Simulation summary

compound, system, method, remark, result
"(2×1) Si(100) with H on every dimer atom, one each", "etch step (*O)2(*SiH)SiH + H2O2(g) → (*O)2SiH(OH) + *SiH(OH) (H2O2 breaking the Si-Si dimer bond; O inserted in two of its back bonds), 1.18 nm² cell", RPBE//r²SCAN+rVV10, r2SCAN+rVV10 missed its lab check on barriers; a lower path may exist; its electronic state is in doubt, activation energy from the adsorbed state 0.90 eV; TS energy relative to separated reactants 1.05 eV; reverse barrier 6.11 eV; highest overall barrier between any state and a later state on the energy profile 1.05 eV
OH-functionalized amorphous SiO₂ at 4.1 OH/nm², "etch step (*O)2SiF2 + HF(g) + MeOH(g) → (*O)SiF3 + *OH + CH3OH(g) (HF breaking the Si-O back bond, with MeOH as the proton's relay; once the site has reacted with 1 HF), at the Si that starts bonded to F at 1.57, F at 1.58, O at 1.60 and O at 1.61 Å, whose 1.61 Å bond breaks, 1.45 nm² cell", HSE06-D3(BJ)//r²SCAN+rVV10 with a ωB97M-V cluster correction, "r2SCAN+rVV10 missed its lab check on barriers; a higher saddle may lie on the way; one patch of a glass that a learned potential made; one site of one small amorphous model; the surface is metastable, as it has a lower form", "activation energy from the adsorbed state 0.55 eV; barrier height relative to the separated reactants -0.95 eV; Ea,rev (from an intermediate) 0.23 eV; overall activation barrier including desorption (largest uphill energy difference from any state to a later one) 0.91 eV"